Relaxed structures from a DFT study of Nb on Ge's site in Ge (Fd-3m)

They can include metastable forms and reference structures, such as a clean host or a free molecule. Learned potentials proposed many of the starting structures, and made any amorphous part.

A periodic cell (Ge255Nb, net moment 1 μB), relaxed in r2SCAN:
256
Lattice="-11.352 11.352 11.352 11.352 -11.352 11.352 11.352 11.352 -11.352" pbc="T T T"
Ge 8.512 8.512 -8.512
Ge 14.188 8.513 -8.513
Ge 7.093 7.094 -7.094
Ge 12.764 7.097 -7.096
Ge 9.928 9.935 -7.096
Ge 8.512 5.676 -5.675
Ge 14.179 5.678 -5.678
Ge 5.676 8.516 -5.675
Ge 11.345 8.517 -5.677
Ge 8.511 11.355 -5.676
Ge 5.677 14.193 -5.678
Ge 7.094 4.257 -4.256
Ge 12.764 4.257 -4.257
Nb 18.445 4.256 -4.257
Ge 4.259 7.096 -4.256
Ge 9.93 7.096 -4.257
Ge 15.573 7.119 -4.25
Ge 7.094 9.935 -4.257
Ge 12.752 9.947 -4.259
Ge 4.262 12.777 -4.256
Ge 2.842 2.838 -2.837
Ge 8.512 2.838 -2.837
Ge 14.178 2.836 -2.836
Ge 5.676 5.676 -2.837
Ge 11.346 5.676 -2.837
Ge 16.964 5.718 -2.795
Ge 2.842 8.516 -2.836
Ge 8.512 8.516 -2.838
Ge 14.16 8.535 -2.835
Ge 5.676 11.355 -2.837
Ge 2.837 14.191 -2.838
Ge 1.428 1.416 -1.416
Ge 7.093 1.42 -1.419
Ge 12.764 1.417 -1.416
Ge 18.441 1.407 -1.408
Ge 4.259 4.257 -1.417
Ge 9.929 4.257 -1.417
Ge 15.572 4.263 -1.395
Ge 1.424 7.096 -1.417
Ge 7.095 7.095 -1.419
Ge 12.76 7.098 -1.416
Ge 4.259 9.935 -1.418
Ge 9.929 9.936 -1.418
Ge 1.418 12.771 -1.419
Ge 7.094 12.774 -1.418
Ge 4.255 15.609 -1.417
Ge 1.418 18.447 -1.42
Ge 2.843 -0.003 0.004
Ge 8.512 0.002 -0.001
Ge 14.188 0.001 -0.001
Ge 19.868 -0.008 0.008
Ge 0.028 2.835 0.021
Ge 5.676 2.838 0.002
Ge 11.345 2.837 0.003
Ge 17.022 2.844 -0.002
Ge 2.842 5.677 0.003
Ge 8.511 5.676 0.002
Ge 14.16 5.679 0.021
Ge 0 8.512 -0.001
Ge 5.676 8.512 -0.001
Ge 11.345 8.518 0.003
Ge 2.837 11.351 0
Ge 8.512 11.355 0.001
Ge 5.674 14.191 0.001
Ge 2.834 17.028 0
Ge 0 19.865 0.001
Ge 1.419 -1.419 1.42
Ge 7.092 -1.415 1.416
Ge 12.77 -1.418 1.419
Ge 18.443 -1.423 1.423
Ge -1.416 1.42 1.419
Ge 4.259 1.418 1.422
Ge 9.929 1.418 1.422
Ge 15.607 1.421 1.417
Ge 1.435 4.259 1.433
Ge 7.094 4.257 1.422
Ge 12.753 4.254 1.433
Ge 4.259 7.095 1.421
Ge 9.929 7.096 1.422
Ge 15.604 7.093 1.42
Ge 1.417 9.932 1.419
Ge 7.097 9.929 1.416
Ge 4.252 12.773 1.419
Ge 1.401 15.611 1.406
Ge 4.255 18.446 1.421
Ge 8.516 -2.83 2.831
Ge 14.195 -2.834 2.835
Ge -0.001 -0.001 2.839
Ge 5.675 -0.001 2.841
Ge 11.351 0.001 2.838
Ge 17.027 0.003 2.837
Ge -2.838 2.839 2.836
Ge 2.847 2.837 2.848
Ge 8.511 2.837 2.842
Ge 14.187 2.838 2.838
Ge 0.001 5.675 2.838
Ge 5.677 5.676 2.841
Ge 11.341 5.677 2.847
Ge 17.026 5.675 2.836
Ge -2.84 8.511 2.838
Ge 2.836 8.513 2.838
Ge 8.512 8.515 2.841
Ge -0.007 11.348 2.836
Ge 5.671 11.343 2.83
Ge 2.808 14.187 2.818
Ge -0.006 17.029 2.836
Ge 5.67 17.022 2.84
Ge 7.089 -4.245 4.246
Ge 7.098 12.759 4.245
Ge 4.221 15.602 4.233
Ge 12.78 -4.254 4.255
Ge 4.255 -1.421 4.259
Ge 9.935 -1.419 4.26
Ge 15.611 -1.416 4.257
Ge 1.418 1.419 4.258
Ge 7.094 1.417 4.26
Ge 12.77 1.42 4.258
Ge 18.446 1.421 4.255
Ge -1.42 4.257 4.256
Ge 4.261 4.257 4.264
Ge 9.926 4.256 4.264
Ge 15.606 4.257 4.256
Ge 1.417 7.094 4.258
Ge 7.094 7.096 4.259
Ge 12.769 7.095 4.257
Ge -1.423 9.93 4.257
Ge 4.252 9.932 4.259
Ge 9.932 9.935 4.259
Ge -4.257 12.772 4.259
Ge 1.407 12.768 4.255
Ge -1.423 15.609 4.257
Ge 8.574 -5.633 5.633
Ge 5.612 14.147 5.633
Ge 14.194 -5.676 5.677
Ge 5.67 -2.84 5.683
Ge 11.38 -2.817 5.674
Ge 2.834 0 5.677
Ge 8.514 -0.002 5.678
Ge 14.199 0.009 5.675
Ge -0.001 2.839 5.676
Ge 5.677 2.836 5.68
Ge 11.35 2.838 5.678
Ge -2.842 5.673 5.675
Ge 2.837 5.676 5.678
Ge 8.51 5.677 5.68
Ge 14.189 5.676 5.676
Ge -5.676 8.512 5.676
Ge -0.011 8.505 5.676
Ge 5.674 8.515 5.677
Ge 11.353 8.514 5.677
Ge 2.808 11.331 5.673
Ge -2.84 11.351 5.677
Ge 8.518 11.353 5.682
Ge -5.676 14.19 5.677
Ge -0.006 14.19 5.676
Ge 12.776 -7.095 7.095
Ge 9.967 -4.234 7.089
Ge 7.094 -1.421 7.096
Ge 12.787 -1.405 7.098
Ge -1.426 1.425 7.094
Ge 4.255 1.418 7.096
Ge 9.933 1.417 7.096
Ge -4.259 4.257 7.095
Ge 1.418 4.257 7.096
Ge 7.094 4.257 7.097
Ge 12.77 4.257 7.095
Ge -7.091 7.09 7.095
Ge -1.426 7.09 7.096
Ge 4.255 7.096 7.096
Ge 9.932 7.096 7.095
Ge -4.258 9.931 7.096
Ge 1.401 9.919 7.098
Ge 7.094 9.934 7.095
Ge 4.22 12.747 7.089
Ge -7.093 12.77 7.096
Ge -1.423 12.77 7.096
Ge 11.361 -5.675 8.516
Ge 8.518 -2.84 8.508
Ge -0.011 0.01 8.515
Ge 5.673 -0.002 8.514
Ge 11.353 -0.001 8.515
Ge -2.841 2.842 8.515
Ge 2.837 2.838 8.514
Ge 8.511 2.836 8.512
Ge -5.675 5.673 8.516
Ge -0.002 5.675 8.515
Ge 5.676 5.677 8.512
Ge 11.35 5.676 8.514
Ge -8.505 8.505 8.516
Ge -2.841 8.512 8.515
Ge 2.835 8.514 8.514
Ge 8.514 8.515 8.514
Ge -0.007 11.35 8.516
Ge -5.676 11.351 8.515
Ge 5.67 11.353 8.508
Ge 8.574 -8.557 8.557
Ge 7.098 -4.247 9.944
Ge 4.252 -1.419 9.932
Ge 9.932 -1.422 9.932
Ge 1.418 1.42 9.933
Ge 7.093 1.417 9.932
Ge -1.42 4.258 9.935
Ge 4.261 4.256 9.929
Ge 9.926 4.257 9.928
Ge -4.258 7.093 9.935
Ge 1.418 7.095 9.933
Ge 7.094 7.096 9.931
Ge -7.093 9.931 9.934
Ge -1.423 9.931 9.934
Ge 4.256 9.934 9.932
Ge 9.936 9.933 9.932
Ge 9.967 -7.102 9.957
Ge 11.341 2.836 11.343
Ge 2.847 5.678 11.344
Ge 8.518 -5.683 11.35
Ge 5.671 -2.831 11.36
Ge 2.836 0.001 11.353
Ge 8.512 -0.001 11.35
Ge 0.001 2.839 11.352
Ge 5.677 2.837 11.351
Ge -2.838 5.676 11.355
Ge 8.511 5.676 11.35
Ge -5.677 8.512 11.353
Ge -0.001 8.515 11.352
Ge 5.675 8.515 11.35
Ge 7.094 -7.095 12.769
Ge 9.932 -4.259 12.77
Ge 1.417 -1.418 12.772
Ge 7.096 -1.416 12.775
Ge -1.42 1.421 12.772
Ge 4.259 1.418 12.77
Ge 9.929 1.418 12.769
Ge -4.259 4.257 12.773
Ge 1.435 4.255 12.758
Ge 7.094 4.257 12.77
Ge -1.417 7.093 12.772
Ge 4.259 7.096 12.769
Ge 9.929 7.096 12.769
Ge 2.836 -2.837 14.191
Ge 0 0.001 14.191
Ge 5.676 0.001 14.192
Ge -2.834 2.844 14.192
Ge 2.842 2.837 14.188
Ge 8.512 2.838 14.189
Ge 0.028 5.679 14.17
Ge 5.676 5.676 14.189
Ge 7.093 -4.259 15.608
Ge 4.259 -1.42 15.609
Ge 1.424 1.417 15.607
Ge -1.386 4.264 15.586
Ge 4.258 4.257 15.609
Ge 2.842 -0.002 17.028
Ge 0.009 2.836 17.026
Ge 1.435 -1.433 18.444
Ge -1.385 1.395 18.453
Ge 0.028 -0.021 19.869

A periodic cell (Ge255Nb, charge -1, net moment 2 μB), relaxed in r2SCAN:
256
Lattice="-11.352 11.352 11.352 11.352 -11.352 11.352 11.352 11.352 -11.352" pbc="T T T"
Ge 8.512 8.515 -8.514
Ge 14.187 8.514 -8.516
Ge 7.095 7.094 -7.094
Ge 12.749 7.117 -7.092
Ge 9.922 9.943 -7.095
Ge 8.516 5.675 -5.676
Ge 14.169 5.697 -5.693
Ge 5.675 8.514 -5.676
Ge 11.336 8.529 -5.676
Ge 8.507 11.359 -5.675
Ge 5.675 14.19 -5.676
Ge 12.778 4.257 -4.257
Ge 4.256 7.094 -4.258
Ge 9.933 7.095 -4.256
Ge 15.609 7.087 -4.257
Ge 7.093 9.934 -4.256
Ge 4.259 12.774 -4.255
Ge 7.092 15.606 -4.255
Ge 8.516 2.837 -2.838
Ge 14.169 2.821 -2.817
Ge 5.675 5.67 -2.844
Ge 11.355 5.673 -2.841
Ge 2.839 8.515 -2.837
Ge 8.514 8.513 -2.839
Ge 5.676 11.353 -2.835
Ge 2.838 14.191 -2.835
Ge 1.418 1.419 -1.418
Ge 7.095 1.42 -1.42
Ge 12.749 1.422 -1.397
Ge 4.256 4.256 -1.42
Ge 9.933 4.258 -1.418
Ge 15.609 4.257 -1.427
Ge 1.42 7.096 -1.418
Ge 7.094 7.085 -1.429
Ge 12.772 7.093 -1.42
Ge 4.256 9.933 -1.418
Ge 9.933 9.932 -1.42
Ge 1.418 12.77 -1.418
Ge 7.094 12.771 -1.415
Ge 4.257 15.609 -1.415
Ge 2.837 0.002 -0.001
Ge 8.512 0 0.002
Ge 14.187 -0.002 0.001
Ge 19.862 0.004 -0.004
Ge 0.015 2.839 0.016
Ge 5.675 2.838 0
Ge 11.336 2.837 0.016
Ge 17.027 2.838 -0.006
Ge 2.839 5.676 0.002
Ge 8.514 5.674 -0.001
Ge 14.193 5.673 -0.004
Ge 0.001 8.516 0.002
Ge 5.676 8.499 -0.015
Ge 11.353 8.512 -0.002
Ge 8.516 11.35 0
Ge 2.841 11.356 0.004
Ge 5.675 14.19 0.007
Ge 2.835 17.03 0
Ge 1.418 -1.417 1.419
Ge 7.095 -1.42 1.419
Ge 12.77 -1.42 1.421
Ge 18.447 -1.419 1.418
Ge -1.419 1.418 1.418
Ge 4.258 1.418 1.42
Ge 9.922 1.419 1.429
Ge 15.609 1.419 1.415
Ge 1.429 4.257 1.429
Ge 7.093 4.258 1.42
Ge 12.77 4.258 1.418
Ge -1.419 7.096 1.421
Ge 4.256 7.096 1.419
Ge 9.933 7.093 1.419
Ge 1.42 9.935 1.421
Ge 7.091 9.911 1.398
Ge -1.419 12.77 1.419
Ge 4.257 12.771 1.427
Ge 1.397 15.606 1.398
Ge 8.51 -2.842 2.842
Ge 14.189 -2.839 2.84
Ge -0.002 0.002 2.838
Ge 5.675 -0.003 2.839
Ge 11.35 0 2.84
Ge 17.027 0.001 2.836
Ge 2.844 2.838 2.845
Ge 8.507 2.838 2.845
Ge 14.19 2.837 2.836
Ge 0.001 5.676 2.84
Ge 5.676 5.679 2.839
Ge 11.353 5.674 2.838
Ge -2.838 8.515 2.84
Ge 2.841 8.518 2.842
Ge 8.516 8.514 2.836
Ge 5.693 11.331 2.818
Ge 11.352 11.35 2.836
Ge 0.003 11.355 2.842
Ge -2.836 14.191 2.839
Ge 2.817 14.207 2.818
Ge -0.001 17.03 2.836
Ge 7.138 12.727 4.213
Ge 4.212 15.653 4.213
Ge 12.77 -4.257 4.257
Ge 4.257 -1.423 4.258
Ge 9.933 -1.42 4.257
Ge 15.61 -1.418 4.257
Ge 1.419 1.418 4.258
Ge 7.092 1.417 4.26
Ge 12.771 1.42 4.257
Ge 18.443 1.422 4.255
Ge -1.42 4.256 4.257
Ge 4.259 4.259 4.26
Ge 9.931 4.258 4.258
Ge 15.611 4.254 4.255
Ge -4.259 7.094 4.257
Ge 1.418 7.096 4.257
Ge 7.094 7.099 4.258
Ge 12.781 7.085 4.257
Ge -1.419 9.933 4.257
Ge 4.257 9.941 4.257
Ge 9.954 9.911 4.26
Ge -4.255 12.774 4.26
Ge 1.426 12.771 4.257
Ge -1.415 15.609 4.258
Ge 8.534 -5.655 5.694
Ge 14.187 -5.676 5.677
Ge 5.675 -2.845 5.676
Ge 11.367 -2.823 5.677
Ge 2.838 -0.003 5.676
Ge 8.513 -0.003 5.677
Ge 14.196 0.007 5.676
Ge -0.001 2.838 5.676
Ge 5.675 2.838 5.676
Ge 11.351 2.838 5.676
Ge -2.845 5.67 5.676
Ge 2.838 5.679 5.677
Ge 8.513 5.679 5.676
Ge 14.196 5.67 5.677
Ge -5.677 8.514 5.676
Ge -0.016 8.499 5.677
Ge 5.675 8.521 5.676
Ge 11.367 8.499 5.676
Ge 2.817 11.331 5.694
Ge 8.534 11.331 5.659
Ge -2.836 11.353 5.677
Ge -5.677 14.19 5.676
Ge 0.006 14.19 5.676
Nb 5.675 14.19 5.676
Ge 7.138 -7.051 7.139
Ge 12.766 -7.095 7.095
Ge 9.954 -4.235 7.092
Ge 1.418 -1.42 7.096
Ge 7.094 -1.423 7.095
Ge 12.781 -1.409 7.095
Ge -1.42 1.42 7.096
Ge 4.259 1.417 7.092
Ge 9.931 1.418 7.094
Ge 1.419 4.258 7.094
Ge 7.092 4.259 7.092
Ge 12.771 4.256 7.096
Ge -7.094 7.094 7.096
Ge -1.43 7.085 7.095
Ge 4.257 7.099 7.095
Ge 9.933 7.096 7.096
Ge -4.257 9.934 7.094
Ge 1.397 9.911 7.092
Ge 7.094 9.941 7.095
Ge 4.213 12.727 7.139
Ge -1.415 12.771 7.095
Ge 9.925 12.771 7.095
Ge -4.255 15.606 7.092
Ge 8.534 -8.497 8.535
Ge 14.187 -8.513 8.514
Ge 5.693 -5.655 8.535
Ge 11.352 -5.673 8.517
Ge 2.841 -2.842 8.511
Ge 8.516 -2.838 8.517
Ge 0.001 0 8.513
Ge 5.676 -0.003 8.514
Ge 11.353 0.002 8.515
Ge -2.839 2.837 8.517
Ge 2.844 2.838 8.508
Ge 8.507 2.838 8.508
Ge -5.677 5.676 8.517
Ge -0.002 5.674 8.514
Ge 5.675 5.679 8.514
Ge 11.35 5.676 8.513
Ge -8.515 8.515 8.513
Ge -2.84 8.513 8.514
Ge 2.835 8.514 8.517
Ge 8.51 8.518 8.511
Ge -0.001 11.35 8.517
Ge 5.658 11.331 8.535
Ge -5.676 11.359 8.508
Ge 4.256 -1.42 9.934
Ge 9.933 -1.417 9.934
Ge 1.429 1.419 9.923
Ge 7.093 1.418 9.932
Ge -1.419 4.258 9.934
Ge 4.258 4.258 9.932
Ge 9.922 4.257 9.923
Ge -4.257 7.095 9.934
Ge 1.418 7.093 9.934
Ge 7.095 7.096 9.934
Ge 12.77 7.096 9.932
Ge -7.095 9.943 9.923
Ge -1.421 9.932 9.934
Ge 9.931 9.935 9.932
Ge 7.094 12.771 9.925
Ge 9.954 -7.098 9.955
Ge 7.091 -4.235 9.955
Ge 4.259 9.911 9.955
Ge 0.015 2.837 11.337
Ge 11.336 2.839 11.337
Ge -5.677 8.529 11.337
Ge 8.516 -5.673 11.353
Ge 5.676 -2.823 11.368
Ge 2.839 0 11.351
Ge 8.514 0.002 11.354
Ge 5.675 2.838 11.352
Ge -2.842 5.673 11.356
Ge 2.837 5.674 11.354
Ge 8.512 5.676 11.351
Ge -0.003 8.512 11.354
Ge 5.675 8.499 11.368
Ge 11.349 8.516 11.35
Ge -1.398 1.422 12.749
Ge -7.093 7.117 12.75
Ge 7.094 -7.095 12.767
Ge 4.256 -4.257 12.77
Ge 1.42 -1.42 12.77
Ge 7.094 -1.409 12.781
Ge 4.256 1.42 12.772
Ge -4.258 4.257 12.779
Ge 1.418 4.258 12.771
Ge 7.095 4.256 12.772
Ge -1.421 7.093 12.773
Ge 4.257 7.085 12.781
Ge 9.931 7.096 12.77
Ge 8.513 -8.513 14.188
Ge 5.676 -5.676 14.188
Ge 2.839 -2.839 14.19
Ge 5.675 0.007 14.197
Ge -2.818 2.821 14.17
Ge 2.835 2.837 14.191
Ge -5.694 5.696 14.17
Ge -0.005 5.673 14.194
Ge 5.676 5.67 14.197
Ge 4.256 -1.418 15.61
Ge 1.414 1.419 15.61
Ge -1.427 4.257 15.609
Ge 4.254 4.254 15.612
Ge -4.258 7.087 15.609
Ge 2.835 0.001 17.028
Ge -0.007 2.838 17.028
Ge 1.418 -1.419 18.448
Ge 4.254 1.422 18.444
Ge -0.005 0.004 19.863
